{"compound": "threefold O beside Sn and Nb in HfO2 at Δμ(O) = −3 eV", "method": "VASP (PBEsol, Makov-Payne)", "first-electron relaxation energy [eV]": 0.662, "optical ionisation energy of the first captured electron [eV]": 1.76, "effective correlation energy U [eV]": 0.292, "E_b [eV]": -0.00111}